First-principles data

Compound & Case & Functional & Remark & Isotropic ⁶³Cu HFCC [MHz] \\
\hline
B4 zinc oxide & complex formed by sulfur on the oxygen site and copper on the zinc site, charge 0, spin 1/2, about Cs symmetry, nucleus: Cu with 3 O at 1.91 to 2.12 Å and 1 S at 2.22 Å, part of the defect and with the most spin & HSE06 & transition-metal guests' couplings missed their lab check; much of the isotropic part may be the PAW potential's error; the orbital term is left out, and may be large & -197 \\